The reaction [C4H9S]* + HfCp2Me2 → Me* + [C4H9S]Hf(C5H5)2Me (HfCp2Me2 = bis(cyclopentadienyl)dimethylhafnium) at a full inhibitor layer of butanethiol (bound by BuSH + OH* → C4H9S* + H2O; 3.3 per nm²), less one molecule per cell, on OH-terminated amorphous HfO2 (6.7 OH nm⁻²) (supercell area 1.19 nm², p_gas = 10 Pa) was studied in transition-state theory on r2SCAN+rVV10 (remark: not checked against measurements; an unconfirmed saddle; one patch of a glass that a learned potential made; with estimated vibrations), where its log k (base 10, k in s⁻¹) for the surface reaction from the adsorbed state at 250 °C equals 0.3.

Within transition-state theory on rev-vdW-DF2//r2SCAN+rVV10, the reaction MoOF4 → MoF4* + O* on clean c-TaN(100), distorted (supercell area 1.54 nm², p_gas = 10 Pa) (remark: this method missed its lab check on sticking probabilities; a lower path may exist; a structure isn't fully relaxed; its electronic state is in doubt; other bonds change too; the ideal slab's distortion is peculiar to this cell) is found to have a log10 kr (reverse reaction, kr in s⁻¹) at 250 °C of -2.3.